First-principles data

Hf6AlAs2 (P-62m) was studied in SevenNet-l3i5 (machine-learned potential), where its formation energy equals -0.59 eV/atom.
lanthanum zirconium silicide (LaZrSi) (P4/nmm) was studied in PBEsol, where its density of states within about 0.4 eV of the Fermi level equals 1.167 states/eV per atom.
Rhenium incorporated on the platinum sublattice (RePt) (next to 3 Pt and 3 Te) in mitrofanovite Pt₃Te₄ (R3̄m) (substituted fraction x = 1/12) was studied in vdW-DF2, where its substitution energy equals 2.14 eV.
the Hf-W-Pt compound Hf₂WPt (Cmmm) was studied in HSE06, where its calculated band gap equals 0.00 eV.